DFT results

| Formula | Space group | Case | Theory | Result |
|---|---|---|---|---|
| Cs2GeCl4Br2 | I4/mmm | - | HSE06 | calculated minimum vertical band gap 3.033 eV |
| CuNiIrBa(11-20) slab | R3m | 4.2 Å thick layer | PBEsol+SOC | density of states within about 0.2 eV of the Fermi energy 1.110 states/eV per atom; highest spin magnetic moment among all atomic sites 0.314 μ_B; max. abs. orbital moment on a single atom 0.087 μ_B |